First-principles data

Calculations on Zn substituting for Si in IrNiSi in F-43m (1 in 8) with SOGGA (remark: doubtful) yield a substitutional energy of 3.1 eV. Calculations on Ag<sub>Zn</sub> (site 1 of 3) in Zn<sub>5</sub>Mg<sub>2</sub>O<sub>7</sub> in No. 12 (1 of 15 replaced) with optB88-vdW yield a net magnetic moment of the simulation cell (spin only) of 1 μB and a largest atomic spin magnetic moment of 0.357 μB. Calculations on Al<sub>2</sub>S<sub>2</sub>Te in No. 109 with DFT-r2SCAN yield a bulk modulus K of 32 GPa. With DFT-PBEsol, we obtain for Cu<sub>3</sub>Ni<sub>2</sub>Mg(0001) in No. 166 (thickness t = 18.8 Å) a workfunction of 4.2 eV.